Simulation summary

Calculations on antisite disorder in Pd2Al3 (P-3m1) (long-range order parameter 0.00, where 1 is ordered and 0 random) with r2SCAN on PBEsol geometries (remark: the lattice partly rebuilt itself on relaxing; a cell changed shape, which a film might not allow; not fully relaxed) yield an electronic density of states at the Fermi energy, N(E_F) of 0.27 states/(eV atom) and an excess energy per atom over the defect-free crystal of 0.246 eV/atom.
With DFT-PBEsol, we obtain for Ru randomly substituted for Si in Ru2Si (No. 62) (Si-site fraction 19%, overall site fraction 6.2/100) an electronic density of states at the Fermi energy, N(E_F) of 0.75 states/(eV atom).